{"formula": "trigonal Hf2Ti2O", "sg": "P-3m1", "xc": "DFT-PBEsol", "lowest zone-center optical phonon frequency (negative if imaginary) [cm^-1]": 74.23}
{"formula": "tetragonal PdAuAgIn", "sg": "I-4m2", "case": "under biaxial strain of -3.6% in the (100) plane, other dimensions fixed", "xc": "hybrid DFT (HSE06)", "lowest zone-center optical phonon frequency (negative if imaginary) [cm^-1]": 109.7}
{"formula": "A15 Nb3Au", "case": "biaxially strained by -0.5% in the (110) plane", "xc": "hybrid DFT (HSE06)", "lowest zone-center optical phonon frequency (negative if imaginary) [cm^-1]": 68.12}
{"formula": "orthorhombic K2V2Br5Cl", "sg": "Amm2", "case": "lattice parameters set to Rb2V2Br5Cl values", "xc": "hybrid DFT (HSE06)", "lowest zone-center optical phonon frequency (negative if imaginary) [cm^-1]": -34.87}
{"formula": "tetragonal InGa3P2Sb2", "sg": "P-4m2", "case": "biaxially strained by -2% in the (001) plane", "xc": "DFT-PBEsol", "lowest zone-center optical phonon frequency (negative if imaginary) [cm^-1]": 44.63}
{"formula": "rhombohedral Cd4SSe3", "sg": "R3m", "xc": "DFT (r2SCAN)", "lowest zone-center optical phonon frequency (negative if imaginary) [cm^-1]": 27.79, "average lattice thermal conductivity at 300 K [W/m·K]": 7.332, "in-plane (⊥ c) lattice thermal conductivity at 300 K [W/m·K]": 7.258, "mean κ_lat of the monoisotopic crystal at T = 300 K [W/m·K]": 7.529}
{"formula": "monoclinic Cd3Zn3S2Te4", "sg": "Cm", "case": "biaxially strained by +0.5% in the (001) plane", "xc": "DFT (r2SCAN)", "lowest zone-center optical phonon frequency (negative if imaginary) [cm^-1]": 24.35}
{"formula": "Na2HgO2", "sg": "I4/mmm", "xc": "DFT-PBEsol", "lowest zone-center optical phonon frequency (negative if imaginary) [cm^-1]": 103.9, "average lattice thermal conductivity at 300 K [W/m·K]": 5.175, "in-plane (⊥ c) lattice thermal conductivity at 300 K [W/m·K]": 4.452, "c-axis phonon thermal conductivity κ_ph at T = 300 K [W/m·K]": 6.620, "mean κ_lat of the monoisotopic crystal at T = 300 K [W/m·K]": 5.207}